1. CoIn$_{2}$La (space group Cmcm): r²SCAN D(E$_{F}$) 0.36 per eV per atom